Calculated properties

glassy InGaZnO<sub>4</sub>, In atom (neighbours O at 2.06, 2.10, 2.10, 2.28 and 2.36 Å; nearest metal Ga at 2.96 Å; 2.15 Å from the defect) at an O vacancy (charge +1; the missing O was bonded to 2 In and 1 Ga; nearest metals Ga at 1.9 Å, In at 2.1 Å, In at 3.0 Å, Ga at 3.7 Å and Ga at 3.7 Å); HSE06 on r2SCAN geometries (remark: a learned potential made the glass; it may ionize in a larger cell; this form is never the stable one in HSE06); net s spin on the atom (in its PAW sphere) 0.025 electrons; net p spin on the atom (in its PAW sphere) 0.025 electrons; net d spin on the atom (in its PAW sphere) 0.009 electrons